Computed values

compound & system & method & remark & adsorption energy (negative if bound) [eV] \\
\hline
SiH(NMe2)3 adsorbed on bare hexagonal La2O3(0001) & intact molecule, surface coverage 0.83 nm^-2 & RPBE-D3//r2SCAN+rVV10 & not checked against measurements & -0.91 \\